Calculated properties

| formula | symmetry | case | functional | DOS within ~0.2 eV of E$_F$ [states/eV per atom] | mean magnitude of the group velocity on the Fermi surface [10⁵ m/s] | total energy per atom referenced to zero strain [meV atom⁻¹] | longitudinal stress in uniaxial tension (+) or compression (−) [GPa] |
|---|---|---|---|---|---|---|---|
| K | Im-3m | -2% uniaxial strain along [110] | PBE+D4 | 0.738 | 8.331 | -1.391 | 0.061 |